According to r2SCAN shifted to the HSE06 gap with spin–orbit coupling, Br8 Pb3 Tl2 (C2/m) has a refractive index at long wavelengths of 2.15, an electronic permittivity of 4.64, a refractive index at 589 nm of 2.30, a birefringence at long wavelengths of 0.049, a birefringence at 589 nm of 0.074 and a Abbe number of 9.7.

At the r2SCAN+U level, Ag1 As1 Ni2 O6 (R3) shows an energy above hull of 107 meV/atom and a density of 6.36 g/cm³.